harmonic transition-state theory on r2SCAN+rVV10//rev-vdW-DF2 run on *Al(CH₃)₂ClF + *RuF₄ → *Ru(CH₃)F₄ + *Al(CH₃)ClF on Al-terminated RuAl(100) (remark: the same calculation in rev-vdW-DF2 missed its lab check on barriers; the barrier may be too low, as DFT didn't follow the whole path) finished: log10 k_fwd (s⁻¹ per site, unit coverages) at 200 °C = 2.0, log10 k_fwd (s⁻¹ per site, unit coverages) at 300 °C = 3.5, log10 k_fwd (s⁻¹ per site, unit coverages) at 400 °C = 4.6, 300 °C reverse rate constant per site at unit coverages, log10(k/s⁻¹) = 6.0
r2SCAN+rVV10 run on initially pristine TiN (100), with 5.6 N per nm² replaced by O, surface area of 0.71 nm² per cell finished: ⟨q_Bader⟩ before modification, surface Ti sites taking up 2 added O = 1.84 e, average Bader charge on surface Ti atoms with 2 added O, after surface modification = 1.75 e, avg. Ti-N back bond length, surface before modification, intact bonds, surface Ti with 2 added O = 2.075 Å, average length of the unbroken Ti–N back bonds after surface modification, for surface Ti atoms with 2 added O attached = 2.031 Å
rev-vdW-DF2 on r2SCAN+rVV10 geometries run on single Bi atom on freestanding graphene with a divacancy reconstructed into three pentagons and three heptagons (remark: not checked against measurements; assumes that the spin changes freely) finished: cross-layer diffusion barrier starting at the landing site = 8.30 eV
HSE06 on r2SCAN+rVV10 geometries run on tetragonal P42/nmc phase of ZrO₂ with 3.12% of the O sublattice left vacant without charge compensation, in its most stable orientation for a coherent match to the (001) plane of the polar polymorph under -2% biaxial strain, Zr₃₂O₆₂ supercell (remark: not checked against measurements) finished: calculated energy band gap (counting any defect levels) = 1.89 eV
r2SCAN with half a core hole run on low-density a-InGaZnO₄ model with ρ = 5.24 g·cm⁻³, O atom (neighbours Ga at 1.87 Å (which has 5 O), Zn at 1.96 Å (4 O), In at 2.10 Å (5 O)), defect-free, melt-quenched sample 4, broadened by 1 eV, energy scale aligned to the experimental peak of ZnO (remark: such values missed their lab check; a learned potential made the glass) finished: X-ray absorption onset E_onset at the O K edge (0.25 Mb criterion) = 531.64 eV, center of gravity of the O K-edge absorption from 528 to 548 eV = 538.89 eV, position of the 1st of 3 absorption peaks at the O K edge = 535.5 eV, O K-edge NEXAFS peak energy (2nd peak out of 3) = 538.8 eV, O K-edge absorption peak energy (3rd of 3 peaks) = 542.6 eV
B2GP-PLYP-D3(BJ)//ωB97X-D3(BJ) run on removal of one bromine atom from an isolated MnBr(CO)₂ molecule to leave Mn(CO)₂ (remark: not checked against measurements; spin-contaminated) finished: D_0 = 3.33 eV
transition-state theory on optB88-vdW//r2SCAN+rVV10 run on amorphous SiO₂ with 4.1 OH/nm², reaction O-[C3H9Si]* + HfCpCl3 → O-Hf(C5H5)Cl2* + [C3H9Si]Cl (HfCpCl3 = trichloro(cyclopentadienyl)hafnium) at a full inhibitor layer of (dimethylamino)trimethylsilane (bound by SiMe3(NMe2) + H* → SiC3H9* + C2H7N; 2.8 per nm²), cell footprint 1.45 nm², gas pressure set to 10 Pa (remark: not checked against measurements; one patch of a glass that a learned potential made; the slab has a lower form; with estimated vibrations) finished: base-10 logarithm of the per-site net rate in s⁻¹ at 150 °C, assuming no competing reactions = -16.5, base-10 logarithm of the per-site net rate in s⁻¹ at 250 °C, assuming no competing reactions = -13.8, base-10 logarithm of the per-site net rate in s⁻¹ at 350 °C, assuming no competing reactions = -12.0
r2SCAN on r2SCAN+rVV10 geometries run on a-MgSiO₃, reaction Si-O + HF → Si-F + H-O of one molecule with one Si-O bond, at a representative 1.61 Å Si–O bond, with the attacked Si coordinated by 4 O, and the leaving O by 2 Si and 1 Mg at 126° and 130° to that bond (remark: not checked against measurements; a learned potential made the glass; other bonds change too; the search is unsure in glasses with a metal) finished: encounter complex energy relative to the infinitely separated molecule and glass = -0.07 eV
HSE06 (partly with r2SCAN force constants) + T-matrix and Boltzmann transport run on zinc-blende boron phosphide, Liᵢ center, q = +1, defect density 1×10²⁰ cm⁻³, without phonon-carrier scattering (remark: the same calculation in r2SCAN missed its lab check on dopants that give free carriers) finished: κ_lat at 300 K with defect-induced IFC changes alone (defect mass set to zero) = 417 W/(m·K)
ωB97M-V//r2SCAN+rVV10 run on SnF₄ in its bulk form (I4/mmm), etch reaction SnF4(s) + 3 Hacac(g) → SnF(acac)3(g) + 3 HF(g) (remark: only r2SCAN+rVV10 has a lab check's verdict) finished: overall reaction energy, normalized per atom removed = 1.51 eV
HSE06 on r2SCAN geometries run on hexagonal SiC (4H, P6₃mc) with 1.0×10²¹ Sb atoms/cm³ occupying 2.08% of the C positions, ordered neutral h-site dopants, 4 Si neighbors, undoped-host lattice (r2SCAN), site sym. 3m, w/o SOC (remark: this method missed its lab check; another form is close in energy, and other methods may prefer it) finished: calculated Δ(EC − EV) of the pristine host with the same density n of jellium-compensated electrons = -0.034 eV, optical effective mass for the same electron doping modelled by a uniform neutralising background instead of dopants = 0.416 mₑ, Drude plasma frequency of the pristine host with the same electron concentration and a uniform compensating background = 1.83 eV
transition-state theory on optB88-vdW//r2SCAN+rVV10 run on clean (110) facet of Mo, reaction C6H17N2Si* + H2 → SiMe2(NMe2)2 + H* at a full inhibitor layer of bis(dimethylamino)dimethylsilane (bound by SiMe2(NMe2)2 → SiC6H17N2* + ½ H2; 2.0 per nm²), cell footprint 1.54 nm², gas pressure set to 10 Pa (remark: r2SCAN+rVV10 missed its lab check on layers' densities and losses; a barrierless path may exist; a higher saddle may lie on the way; the loss may only thin the layer) finished: base-10 logarithm of the per-site net rate in s⁻¹ at 150 °C, assuming no competing reactions = 0.7, base-10 logarithm of the per-site net rate in s⁻¹ at 250 °C, assuming no competing reactions = 2.1, base-10 logarithm of the per-site net rate in s⁻¹ at 350 °C, assuming no competing reactions = 2.1, base-10 logarithm of the per-site net rate in s⁻¹ at 450 °C, assuming no competing reactions = 2.2
LAK on r2SCAN geometries run on indium gallium oxide (amorphous, 1 In per 1 Ga), O atom (bonded to 2 In and 2 Ga at 1.87 to 2.54 Å), quenched, defect-free, sample ID 1 (remark: such values missed their lab check; a learned potential made the glass) finished: C_Q (e²qQ/h) of ¹⁷O = 3.65 MHz
HISS run on interstitial O in amorphous In-Ga oxide (In:Ga = 2:1), at a site where it rests at charge 0 as a peroxide ion, with O bonded to In at 2.14 Å, In at 2.15 Å, and O bonded to In at 2.27 Å, In at 2.28 Å, In at 2.63 Å (remark: a learned potential made the glass; not checked against measurements, and a related check on crystals missed; a single hole may be bound too weakly; one site in one model; includes a lasting rearrangement of the glass; a lower form of another sort isn't counted) finished: (0/-) thermodynamic transition level below the conduction band edge = -0.03 eV, (0/-) thermodynamic transition level above the valence band edge = 3.29 eV
r2SCAN+rVV10 run on freestanding (1̄01)-oriented monoclinic HfO₂ (P21/c) thin film with a thickness of 8 cation layers, before adsorption (remark: not checked against measurements) finished: mid-film cation–anion polar displacement (in-plane magnitude) = 0.022 Å, mid-film cation–anion polar displacement (out-of-plane magnitude) = 0.000 Å
r2SCAN run on MoSi₂ (C11b), (214) twin boundary (remark: not checked against measurements) finished: work of separation of the interface = 3.09 J/m²
PBEsol + transition-state theory with r2SCAN vibrations run on Pd-Al compound PdAl (No. 198), exactly stoichiometric (remark: the same calculation in r2SCAN missed its lab check on diffusion in compounds) finished: activation energy for net-transport (not tracer) diffusion of Al at 300 °C = 2.98 eV, log₁₀ of the Al diffusivity for net mass transport (not the tracer diffusivity) in cm²/s at 100 °C = -41.1, log₁₀ of the Al diffusivity for net mass transport (not the tracer diffusivity) in cm²/s at 300 °C = -27.0, log₁₀ of the Al diffusivity for net mass transport (not the tracer diffusivity) in cm²/s at 400 °C = -23.1
B3LYP-D4/C-PCM with no outer waters run on aqueous [ZrF(OH)2(H2O)4]⁺, pentagonal bipyramidal, singlet finished: largest harmonic wavenumber = 3850 1/cm
LAK ΔSCF on r2SCAN geometries run on amorphous oxide with a metal composition of In:Ga:Zn = 1:3:2, Ga atom (neighbours O at 1.87, 1.91 and 1.92 Å; H at 1.62 Å; nearest metal Zn at 2.88 Å; 1.62 Å from the defect) at an O vacancy holding one H (charge +1; as H on metal; the missing O was bonded to 1 Ga and 3 Zn; nearest metals Ga at 1.7 Å, Zn at 2.1 Å, Zn at 2.1 Å, Zn at 2.3 Å and Ga at 3.0 Å) (remark: not checked against measurements; a learned potential made the glass; without the cell's charged background, about 0.2 eV higher per unit of positive charge) finished: Ga 2p core-level binding energy shift relative to the Ga average in the defect-free film = 0.51 eV
RPBE//rev-vdW-DF2 run on the reaction Ru(EtCp)(dmpd)* + H* → Ru(dmpd)* + EtCpH* on Ru(0001) precovered with 10.1 H per nm², 1.59 nm² cell, EtCpH: 1-ethylcyclopentadiene, dmpd: 2,4-dimethylpentadienyl (remark: the search may have missed a lower arrangement of the layer; the clean surface's value is doubtful; only an estimate, as no saddle converged; the clean surface's cell may differ in width; it binds differently on the clean surface) finished: change in apparent activation energy relative to the clean surface, both measured from the gas phase = 0.62 eV
ωB97M-V//ωB97X-D3(BJ) run on gas-phase reaction GeH(OH)₂⁻ → Ge(OH)₂⁻ + H (remark: not checked against measurements) finished: reaction energy for dissociation at 0 K = 2.91 eV
RPBE//rev-vdW-DF2 run on the reaction SiH2Cl* → SiHCl* + H* on Si-terminated PtSi(011) (axes b < a < c) finished: transition-state energy relative to the adsorbed reactant = 0.69 eV
DD-PBE0 on HSE06 geometries run on sinoite (disilicon dinitride oxide), (O_N–Va_N) defect complex, charge -1, spin 1/2, about C1 symmetry, nucleus: Si with 1 O at 1.65 Å, 2 N at 1.75 to 1.77 Å and 1 Si at 2.25 Å, 2.25 Å from the atom with the most spin (remark: the isotropic part lacks core polarization) finished: isotropic part of the ²⁹Si hyperfine tensor = 24.6 MHz, silicon-29 dipolar hyperfine coupling constant (A∥ − A_iso)/2 = -2.88 MHz
ωB97M-V/SMD//B3LYP-D4 run on the second intermediate in the aqueous cleavage of the Si-N bond of Si(NH2)2-NH in the ring Si(NH2)2NH(SiH2NH)2 (a cluster model of silicon nitride) by acid hydrolysis with H3O⁺, 3 further explicit waters, etchant at 1 mol/L, associative path; at this point: adduct finished: Si-N Wiberg bond order (bond to the leaving group) = 0.70, IAO partial charge of the central Si = 1.73 e, charge of the departing N atom in the intrinsic atomic orbital basis = -1.18 e, Wiberg bond index (WBI) for the new Si-O bond = 0.70
RPBE on r2SCAN geometries run on dititanium nitride (Ti₂N) (No. 136), Ge diffusion via vacancies, Ti-site species + V_Ti pair, chemical-potential range cut off by elemental precipitation or spontaneous vacancies, stability against other compounds not imposed (remark: the same calculation in r2SCAN missed its lab check; diffusion in real samples may be far faster) finished: Q with thermal equilibrium vacancies (Ti-rich limit) = 4.84 eV, Q with thermal equilibrium vacancies (N-rich limit) = 3.06 eV
r2SCAN+rVV10 run on wurtzite GaN containing 8.33 at.% gadolinium relative to total cations, (0001) film, εxx = εyy = 0%, single SQS cell (Ga₄₄Gd₄N₄₈) (remark: not checked against measurements) finished: kt² = 3.1 %
harmonic transition-state theory on optB88-vdW//rev-vdW-DF2 run on reaction step from RhCl(PF₃)₂* and Al(CH₃)₂* to Al(CH₃)₂Cl* and Rh(PF₃)₂* on the Rh(211) facet (remark: the same calculation in rev-vdW-DF2 missed its lab check on barriers; the barrier may be far too high, as the path may not begin at the reactant's lowest pose; only an estimate, as no saddle converged) finished: 300 °C reverse rate constant per site at unit coverages, log10(k/s⁻¹) = 4.1
HSE06 on r2SCAN geometries run on amorphous oxide with a metal composition of In:Ga:Zn = 2:1:2, O atom (bonded to 2 In, 1 Ga and 1 Zn; 3.19 Å from the defect) at an O vacancy holding two H (charge 0; as two H on metals; the missing O was bonded to 2 In and 2 Zn; nearest metals In at 2.2 Å, In at 2.2 Å, Zn at 2.6 Å, Zn at 3.1 Å and In at 3.7 Å) (remark: such values missed their lab check; a learned potential made the glass) finished: C_Q (e²qQ/h) of ¹⁷O = -1.91 MHz
unimolecular rate theory on ωB97M(2)//PBE0-D3(BJ) run on gaseous ZnF2, partial pressure 10 Pa in 100 Pa of N₂ (remark: the same calculation in ωB97M-V missed its lab check on main-group rates) finished: common logarithm of the upper bound to the total one-step unimolecular thermal decomposition rate in s⁻¹ at 100 °C = -57.6, common logarithm of the upper bound to the total one-step unimolecular thermal decomposition rate in s⁻¹ at 200 °C = -43.1, common logarithm of the upper bound to the total one-step unimolecular thermal decomposition rate in s⁻¹ at 300 °C = -33.7, common logarithm of the upper bound to the total one-step unimolecular thermal decomposition rate in s⁻¹ at 400 °C = -27.2
B2GP-PLYP-D3(BJ)//ωB97X-D3(BJ) run on removal of one fluorine atom from an isolated ZrF(OH)₂ molecule to leave Zr(OH)₂ (remark: not checked against measurements; a ground state's spin is unsure) finished: D_0 = 6.97 eV
HSE06 on r2SCAN geometries run on amorphous oxide with a metal composition of In:Ga:Zn = 3:1:1, Ga atom (bonded to 4 O at 1.83 to 1.86 Å), quenched, defect-free, sample ID 2 (remark: such values missed their lab check; a learned potential made the glass) finished: C_Q(⁷¹Ga) = 15.8 MHz
rev-vdW-DF2 run on the reaction Si3H8* → SiH3SiHSiH3* + H* on Ru/Si-terminated CsCl-type RuSi(110) precovered with 1.2 dmbd per nm², 1.7 nm² cell, dmbd: 2,3-dimethylbutadiene (remark: this method missed its lab check on clean surfaces' barriers; the surface itself rearranges) finished: TS energy vs. gas-phase reactant = -2.92 eV